## Ga1 N1, oxygen on the nitrogen site paired with fluorine at an interstitial site, in the q = 0 charge state
DFT-r2SCAN results
remark: such values missed their lab check
N 1s ΔBE (initial state, defective minus perfect crystal, 2-atom average at 2.7 Å from the defect center): -0.18 eV
N 1s ΔBE (initial state, defective minus perfect crystal, 2-atom average at 3.0 Å from the defect center): -0.27 eV
N 1s binding energy shift relative to defect-free bulk in the initial-state approximation (single atom 3.4 Å from the defect centre): 0.33 eV
N 1s binding energy shift relative to defect-free bulk in the initial-state approximation (single atom 3.8 Å from the defect centre): -0.18 eV
N 1s binding energy shift relative to defect-free bulk in the initial-state approximation (single atom 3.9 Å from the defect centre): -0.10 eV

## beta-Si3N4 [P63/m], As on Si's site, charge -1
DFT-r2SCAN results
remark: such values missed their lab check
N 1s binding energy shift from the defect-free crystal in the initial-state approximation, for one atom 3.6 Å from the defect centre (lower value of 2 site types at this distance): -0.76 eV
N 1s BE(defective) − BE(pristine), initial state only, single atom, higher-valued of 2 kinds of site at 3.6 Å from the defect centre: -0.29 eV
Si 2p binding energy shift relative to defect-free bulk in the initial-state approximation (single atom 3.7 Å from the defect centre): -1.50 eV
N 1s binding energy shift relative to defect-free bulk in the initial-state approximation (single atom 4.0 Å from the defect centre): -0.71 eV
N 1s ΔBE (initial state, defective minus perfect crystal, 2-atom average at 4.9 Å from the defect center): -0.72 eV
N 1s binding energy shift relative to defect-free bulk in the initial-state approximation (single atom 5.2 Å from the defect centre): -0.86 eV

## Al1 N1, oxygen on the nitrogen site paired with silicon on the aluminum site, in the q = 0 charge state
DFT-r2SCAN results
remark: such values missed their lab check
N 1s binding energy shift relative to defect-free bulk in the initial-state approximation (single atom 2.6 Å from the defect centre): 0.50 eV
N 1s binding energy shift relative to defect-free bulk in the initial-state approximation (single atom 2.7 Å from the defect centre): 0.48 eV
N 1s binding energy shift relative to defect-free bulk in the initial-state approximation (single atom 2.8 Å from the defect centre): 0.23 eV
N 1s ΔBE (initial state, defective minus perfect crystal, 2-atom average at 3.5 Å from the defect center): -0.21 eV
N 1s binding energy shift relative to defect-free bulk in the initial-state approximation (single atom 3.6 Å from the defect centre): -0.34 eV
N 1s binding energy shift relative to defect-free bulk in the initial-state approximation (single atom 3.7 Å from the defect centre): -0.34 eV